Crystal & Symmetry & Method & Volume per atom [A^3/atom] \\
\hline
MnLuCsS$_3$ & Cmcm & r²SCAN+rVV10 & 26.2 \\
La$_4$SiSb$_2$ & I-42d & r²SCAN+rVV10 & 31.2 \\